DFT results

Calculations on interstitial H near the Ge(001)/GeO₂ interface (depth of 0.3 Å in amorphous GeO₂ from interface 2, 1 O neighbor(s) in charge state +1, 1 O neighbor(s) in charge state -1) with HISS (remark: one site in one model; shallow levels aren't counted) yield a stable charge state throughout the Ge band gap of 1 e.